DFT results

* amorphous InGaZnO<sub>4</sub>, O atom (bonded to 2 In, 1 Ga and 1 Zn; 3.42 Å from the defect) at an O vacancy holding one H (charge -1; as H on metal; the missing O was bonded to 1 In, 1 Ga and 1 Zn; nearest metals In at 1.8 Å, Zn at 1.9 Å, Ga at 2.1 Å, In at 2.7 Å and In at 3.5 Å): r2SCAN (remark: such values missed their lab check; a learned potential made the glass; it may ionize in a larger cell; metals trap two of the electrons, and in HSE06 such forms are almost never as stable as charge +1) ¹⁷O quadrupolar coupling constant C_Q 2.80 MHz, quadrupolar asymmetry 0.41